According to r2SCAN, V_Al near the Al2O3/Al0.25Ga0.75N(0001) interface (3.4 Å into the Al0.25Ga0.75N from interface 1 (Ga-face (0001) Al0.25Ga0.75N against Al2O3), site bonded to 4 N) (remark: one site in one model; the defect moves or rebonds away from this site; a broken-symmetry spin state; the same calculation in HSE06 missed its lab check) has an ε(+3/+1) − E_VBM, Al0.25Ga0.75N of 0.17 eV.
At the TASK level, an N dangling bond (backed by two Si) with added F near the interface of Si3N4 on the polar faces of Al0.25Ga0.75N (3.3 Å into the amorphous Si3N4 from interface 1, the metal face, (0001), of Al0.25Ga0.75N against Si3N4) (remark: one site in one model; one charge is only metastable; the glass itself may hold the carrier; a lower structure may be missing; the passivant doesn't stay bonded at the defect; the defect moves or rebonds away from this site; a nearby site is lower; a lower state of another sort isn't counted; the same calculation in HSE06 missed its lab check) shows an ε(0/-1) − E_VBM, Al0.25Ga0.75N of 0.65 eV.
According to TASK, the N-decorated V_O near the interface between SiO2 and the polar Al0.25Ga0.75N surfaces (a-SiO2, 1.0 Å from interface 1 on metal-polar Al0.25Ga0.75N(0001)) (remark: one site in one model; one charge is only metastable; the same calculation in HSE06 missed its lab check) has an ε(+3/+2) − E_VBM, Al0.25Ga0.75N of -0.70 eV.